compound, space group, method, result
NaZnAlF6, "P-31c, trigonal", r2SCAN, electron density of states mass 0.59 m_e; effective density of conduction states at 300 K 1.1e+19 per cm³; distance to the next conduction band 1.09 eV; hole mass 21 m_e; hole density of states mass 32 m_e; effective density of valence states at 300 K 4.6e+21 per cm³
bismuth-IV, -, r2SCAN+rVV10, unscreened plasma energy of free electrons 6.03 eV; least unscreened plasma energy over polarisations 5.72 eV; plasmonic quality −ε1/ε2 at 633 nm 0.79; sunlight absorbed by an opaque piece 23 %; daylight through a 10 nm film 13 %; mean interband ε2 from 800 to 2500 nm 75
FeRhPdPt, I-4m2, r2SCAN, colour CIELAB (L*) 85; colour CIELAB (a*) 1; colour CIELAB (b*) -1; colour CIELAB (C*) 1
TlAl(SO4)2 (aluminum thallium sulfate), "P-3m1, trigonal", r2SCAN with spin–orbit coupling, valence spin splitting 0.00 meV; valence spin splitting coefficient α 0.00 eV Å; conduction spin splitting 0.00 meV; conduction spin splitting coefficient α 0.00 eV Å
Mg6PtBi2, "P-62m, hexagonal", r2SCAN, resistivity times mean free path along worst axis 21.5 ×10⁻¹⁶ Ω m²
Ti5Zn4Al, P4/mmm, r2SCAN, elastic constant (C11) 210 GPa; elastic constant (C12) 46.9 GPa; elastic constant (C13) 91.0 GPa; elastic constant (C33) 170 GPa; elastic constant (C44) 112 GPa; elastic constant (C66) 44.6 GPa
Fr3CmSb2O6, "P-3m1, trigonal", r2SCAN, distance to the next valence band of its spin 0.29 eV
Li3SrTcN3, "R-3, rhombohedral", r2SCAN, formation energy -0.75 eV per atom
Ac3AgSiS7, P63, r2SCAN, "electrons per atom (filled shells, Ag 4d) 9.8; band centre from the valence band top (filled shells, Ag 4d) -3.32 eV; electrons per atom (filled shells, Ac 6d) 1.7; electrons per atom (filled shells, Ac 5f) 0.5; band centre from the valence band top (filled shells, Ac 5f) -2.49 eV; electrons per atom (filled shells, Si 3p) 2.2"
Sr3In2As4, "Pnnm, orthorhombic", r2SCAN+rVV10, distance to the next valence band 0.00 eV
NpI3 (neptunium triiodide), "Cmcm, orthorhombic", r2SCAN+rVV10, largest spin moment within a sphere 3.86 μB
Rb2KEuF6, "P21/c, monoclinic", r2SCAN, "electrons per atom (filled shells, Rb 4p) 6.0; band centre from the valence band top (filled shells, Rb 4p) -8.72 eV; electrons per atom (filled shells, K 3p) 6.0; band centre from the valence band top (filled shells, K 3p) -10.91 eV; electrons per atom (filled shells, Eu 5d) 1.0; band centre from the valence band top (filled shells, Eu 5d) -3.05 eV"
Ti2CrPd9, "P4/mmm, tetragonal", r2SCAN, field gradient Vzz (Ti) -0.17 ×10²¹ V/m²; field gradient's asymmetry (Ti) 0.00; quadrupole coupling size (Ti) 1.04 MHz; highest NQR line (Ti) 0.222 MHz; field gradient Vzz (Cr) -1.21 ×10²¹ V/m²; field gradient's asymmetry (Cr) 0.00
Ti4ZnC2As, "P-6m2, hexagonal", r2SCAN, mean Bader charge (Ti) 1.54 e; mean Bader charge (Zn) -0.90 e; mean Bader charge (C) -2.06 e; mean Bader charge (As) -1.13 e
Hf2Ru5GeB2, "P4/mbm, tetragonal", r2SCAN, "electrons per atom (filled shells, Ge 4p) 2.7; band centre from the Fermi level (filled shells, Ge 4p) -4.04 eV; electrons per atom (filled shells, B 2p) 2.4; band centre from the Fermi level (filled shells, B 2p) -4.19 eV"
Bi3MnO6, "Cmc21, orthorhombic", HSE06, theoretical band gap 1.91 eV
Ca2Rh5ZnAs2, "P4/mbm, tetragonal", r2SCAN, mean Bader basin volume (Ca) 12.0 Å³; mean Bader basin volume (Rh) 19.3 Å³; mean Bader basin volume (Zn) 14.1 Å³; mean Bader basin volume (As) 15.0 Å³
Mg13Ir3, "R-3c, rhombohedral", r2SCAN, mean Bader basin volume (Mg) 8.6 Å³; mean Bader basin volume (Ir) 66.6 Å³
Gd2RuB6, "Pbam, orthorhombic", r2SCAN, site moments (Ru) -0.06 μB
TlCu2ICl2, "P21/m, monoclinic", r2SCAN+rVV10, formation energy -0.69 eV per atom
Ba2Cr4GeSe10, "P-1, triclinic", r2SCAN+rVV10, formation energy -1.17 eV per atom
K2MgU2Se6, C2/m, r2SCAN+rVV10, plasma frequency 0.49 eV; rms Fermi velocity 1.13 ×10⁵ m/s; resistivity times mean free path 256 ×10⁻¹⁶ Ω m²; lowest plasma frequency 0.03 eV; highest plasma frequency 0.81 eV; resistivity times mean free path along best axis 94.3 ×10⁻¹⁶ Ω m²
Ca2Pt2In3Ga, Cm, r2SCAN, permittivity at 633 nm (ε1) -2.7; permittivity at 633 nm (ε2) 16
SrCuIn2, Cmcm, r2SCAN, resistivity times mean free path along worst axis 20.9 ×10⁻¹⁶ Ω m²